Computed values

[DFT-LDA] Ti6Al2P (P-62m, No. 189), neutral aluminum-on-titanium antisite (14-fold site), 54-atom simulation cell: DOS within ~0.4 eV of E_F = 0.951 states/eV per atom
[HSE] Au8AgZn6 (R-3, No. 148), (0001) slab, 10.6 Å thick film (remark: doubtful: it includes the strain energy of another functional's geometry): surface energy = 0.67 J/m²
[r²SCAN] CaCuAs (P-62m, No. 189): formation energy per atom = -0.84 eV/atom
[DFT-LDA] Y2Ni2Te (P-6m2, No. 187), neutral nickel interstitial, 35-atom simulation cell: DOS within ~0.4 eV of E_F = 0.845 states/eV per atom
[r²SCAN+rVV10] GaAlSe3 (Cmc21, No. 36): calculated E_g = 2.23 eV
[r²SCAN] CaNi6As4 (P-6m2, No. 187), substitutional zinc on the nickel site (11-fold site), 1 out of 18: ΔE_sub = 0.69 eV
[PBEsol+U] rutile vanadium dioxide, (100) slab, 11.3 Å thick film (remark: doubtful: it includes the strain energy of another functional's geometry): surface energy = 0.35 J/m²
[r²SCAN] TaNb12Sb3 (Pmmm), Ti substituting for Nb (site 3 of 5), 4.17% Ti: DOS within ~0.4 eV of E_F = 0.761 states/eV per atom
[HSE12s] YZn2Ga2 (P4/nmm, No. 129), (100) slab, 8.1 Å thick film: DOS within ~0.2 eV of E_F = 0.370 states/eV per atom
[r²SCAN+D3(BJ)] AlSeI (C2/m, No. 12): calculated maximum bandgap in the neighbourhood of the Fermi energy = 2.261 eV, calculated HOMO-LUMO energy gap ΔE_HL = 2.261 eV
[r²SCAN+D3(BJ)-ATM] Ag9Zn2Al (P4/mmm, No. 123), neutral vacant silver site (site 1 of 4), 24-atom supercell, elemental reference states: E_form = 0.76 eV
[r²SCAN] MgPd4Ag4 (I4/mmm, No. 139): formation energy per atom = -0.20 eV/atom
[r²SCAN] Ti3SiO8 (Cm, No. 8), neutral vacant titanium site (4-fold site), 36-atom simulation cell: mean radial displacement of the defect's first coordination shell (positive outward) = 0.085 Å, max. displacement of host atoms = 0.353 Å
[GGA-PBEsol] zirconium trisulfide (ZrS3), substitutional chlorine on the sulfur site (3-fold site) in a sheet, dopant: Cl, 4.17% (remark: doubtful): workfunction = 5.66 eV
[LAK] KHI2 (I4/mcm, No. 140), (100) slab, 11.8 Å thick film: electron affinity = 1.93 eV
[GGA-PBEsol] Ti2NiZn5 (I4/mmm): C33 = 163.8 GPa, C44 = 103.1 GPa, Poisson's ratio (Voigt–Reuss–Hill average) = 0.323, polycrystalline longitudinal elastic wave velocity v_l = 5.157 km s⁻¹, S-wave velocity of the polycrystalline material = 2.636 km s⁻¹, Debye temperature derived from elastic moduli = 368.2 K